First-principles data

Within r2SCAN, CdHg3STe3 in Amm2 (same cell size and shape as MgHg3STe3) is found to have a bulk modulus of 46 GPa.
Zr3Bi2P in Cmcm was studied in r2SCAN, where its bulk modulus equals 106 GPa.
Within PBEsol, Rb2CdPb in Cmcm is found to have a bulk modulus of 12 GPa.
Within PBEsol, Ca2Zn4AlGa3 in C222 is found to have a bulk modulus of 66 GPa.